Calculated properties

compound & symmetry & case & method & result \\
\hline
ordered Hf$_{0.8}$Zr$_{0.2}$Se$_{2}$ & #164 & (0001) plane strained biaxially by -1.2% & PBE+D3(BJ) & strain perpendicular to the (0001) plane 0.443 % \\
NiSc intermetallic & #221 & (001) plane strained biaxially by +3% & MACE-MPA-0 (machine-learned potential) & softest optical mode frequency at q = 0 (negative if unstable) 151.4 cm-1 \\